Simulation summary

rhombohedral CsTl(SO4)2 (R-3)
functional: DFT-r2SCAN
number of electrons in occupied 3p states per S atom: 1.2
normalized first moment of the occupied S 3p projected density of states about the VBM: -5.76 eV
number of electrons in occupied 2p states per O atom: 4.9
normalized first moment of the occupied O 2p projected density of states about the VBM: -2.59 eV

cubic NiPdIn2 (Fm-3m)
functional: DFT-r2SCAN
number of electrons in occupied 5p states per In atom: 2.2
normalized first moment of the occupied In 5p projected density of states about EF: -4.02 eV